Simulation summary

Crystal & Symmetry & Theory & Result \\
\hline
Nb6Ni16Si7 & Fm-3m & r²SCAN & elastic tensor component C$_{11}$ 400 GPa; elastic tensor component C$_{12}$ 156 GPa; elastic tensor component C$_{44}$ 121 GPa \\
Hf1 In1 Sc3 & P2$_{1}$/m, monoclinic & r²SCAN & absolute value of the spin moment μ$_{S}$ at the Hf site (SOC included) 0.23 μB \\
Cu4 Sc3 Zr1 & P4/mmm, tetragonal & r²SCAN & magnetic moment at the Zr site 0.38 μB \\
Ba2 Na3 Pa1 Se6 & C2/m, monoclinic & r2SCAN+rVV10 & DOS-weighted average of E − E$_{VBM}$ over occupied Se 4p states -1.24 eV \\
lindgrenite (Cu$_{3}$Mo$_{2}$O$_{8}$(OH)$_{2}$) & - & r2SCAN shifted to the HSE06 gap & photon energy at which the direct absorption coefficient reaches 1 μm⁻¹ 3.90 eV; calculated offset of the absorption onset above the band gap 0.17 eV; photon energy at which the direct absorption coefficient reaches 10 μm⁻¹ 4.24 eV; optical absorption coefficient for vertical transitions at a wavelength of 589 nm 0.00 per μm; limiting efficiency of a 0.5-micrometre-thick solar cell based on the direct absorption spectrum 0.1 % \\
Co9 Si4 Tb1 & I4/mcm, tetragonal & r²SCAN & magnetic moment at the terbium sites with 4f moments omitted -0.06 μB; magnetic moment at the silicon sites with 4f moments omitted -0.05 μB \\
C$_{6}$H$_{5}$O$_{3}$N & P2$_{1}$, monoclinic & r2SCAN+rVV10 shifted to the HSE06 gap & n(0) 1.81; electronic dielectric constant 3.26; index of refraction n for 589 nm light 1.87; zero-frequency electronic birefringence Δn(0) 0.361; birefringence at 589 nm 0.406; Abbe value 16 \\
Fe5 Se4 & I4/m, tetragonal & r²SCAN & theoretical density 6.44 g/cm³ \\
Hg2CdSe2S & Cmc21 & GW (G0W0@HSE06) & calculated E$_{g}$^dir 0.83 eV; spectral weight of the quasiparticle peak at the VBM 0.74; quasiparticle residue at the bottom of the conduction band 0.77 \\
CsAuI2 & C2/m & r2SCAN+rVV10 & cell volume per atom 41.7 A^3/atom \\
As6 Ir1 Ni1 & C2/m, monoclinic & r²SCAN & cell volume per atom 18.8 A^3/atom \\
C$_{9}$H$_{13}$Ga & P-1, triclinic & r2SCAN+rVV10 & energy spacing of the two uppermost valence bands 0.18 eV \\
As1 Ga1 Mg1 & C2, monoclinic & r²SCAN & b-axis hole mass m$_{h}$,b 0.13 mₑ; hole mass 3° off the a-axis 0.63 mₑ; hole mass 3° off the ab-plane normal 0.90 mₑ \\
Al6 O16 Sr4 W1 & I-43m, cubic & r²SCAN & Al quadrupolar coupling magnitude 5.07 MHz; frequency of the uppermost Al NQR line 1.52 MHz; electric field gradient V$_{zz}$ at W 0.00 ×10²¹ V/m² \\
Ag1 Al2 Ba1 Mg1 & Imm2, orthorhombic & r²SCAN & elastic tensor component C$_{44}$ 31.4 GPa; elastic tensor component C$_{55}$ 32.0 GPa; elastic tensor component C$_{66}$ 19.8 GPa \\
Bi3 K3 Na2 Sn1 & Ibca, orthorhombic & r2SCAN+rVV10 & n(K 3p) per atom summed over filled states 6.0; DOS-weighted average of E − E$_{VBM}$ over occupied K 3p states -14.82 eV; n(Sn 5s) per atom summed over filled states 1.4; DOS-weighted average of E − E$_{VBM}$ over occupied Sn 5s states -7.17 eV; n(Sn 5p) per atom summed over filled states 2.5; n(Bi 6s) per atom summed over filled states 1.8 \\